Computed values

1. Ac2NI3 in P-1: G0W0@r2SCAN, before the exciton computed fundamental gap from G0W0 without electron–hole interaction 4.38 eV
2. TlBaF5 in Pbcm: G0W0@r2SCAN, before the exciton computed fundamental gap from G0W0 without electron–hole interaction 6.29 eV